First-principles data

- Co-Pt-In compound CoPt6In (space group P4/mmm): MACE-MPA-0 (machine-learned potential) (remark: not the ground state) elastic stiffness coefficient c44 84.82 GPa, polycrystalline Poisson's ratio ν (Hill average) 0.356, v_L (polycrystal) 4.103 km s⁻¹, isotropic aggregate V_S 1.937 km s⁻¹, elastic-constant Debye temperature T_D 259.6 K
- hafnium aluminum fluoride (HfAl2F8) (space group C2/m), using the HfGa2F8 cell parameters: PBEsol isotropic aggregate V_S 2.659 km s⁻¹, elastic-constant Debye temperature T_D 361.1 K